Computed values

## Ir₄Si₅ (#11)
r²SCAN results
density: 11.58 g/cm³
energy above competing phases: -4 meV/atom
cohesive energy: 6.48 eV/atom
states at Fermi level: 0.14 per eV per atom

## CsPrGaPS2 (C2/m)
r²SCAN+rVV10 results
density: 4.08 g/cm³

## NiGa2S4 (P-3m1)
r²SCAN+rVV10 results
density: 3.99 g/cm³
energy above competing phases: -21 meV/atom

## Cu₄CoTa₃O₁₂ (#146)
r²SCAN+U results
density: 8.03 g/cm³

## GdTaO₃ (#38)
r²SCAN results
density: 9.90 g/cm³
energy above competing phases: 51 meV/atom
cohesive energy: 7.33 eV/atom

## Fe3Co3Ni2 (P4mm)
r²SCAN results
density: 8.54 g/cm³
energy above competing phases: 52 meV/atom
cohesive energy: 4.81 eV/atom
states at Fermi level: 0.47 per eV per atom

## PbSn₃O₈ (#71)
r²SCAN+rVV10 results
density: 7.68 g/cm³
energy above competing phases: 12 meV/atom
cohesive energy: 4.73 eV/atom

## TlPb2LaSnSe4S (R3m)
r²SCAN results
density: 6.77 g/cm³
energy above competing phases: 50 meV/atom
cohesive energy: 3.79 eV/atom